DFT results

We ran r²SCAN on Ga3Tb in #194 and found that its phonon-limited electrical resistivity at 300 K in the lowest-resistivity direction is 12.12 μΩ·cm, its ratio of the resistivity along the least conductive direction to that along the most conductive is 2.68, its electrical resistivity due to phonon scattering at 77 K, calculated with Ziman's formula and the r2SCAN functional is 3.65 μΩ·cm, its r2SCAN relative temperature coefficient of the electron-phonon resistivity, d(ln ρ)/dT, at 300 K is 0.354 % per K, its Drude relaxation time at 300 K (r2SCAN) is 11.2 fs and its plasma energy ħω_p (r2SCAN) is 4.57 eV.

We ran r²SCAN on WTiO5 in #8 and found that its shear modulus of elasticity is 54 GPa and its Young's modulus is 143 GPa.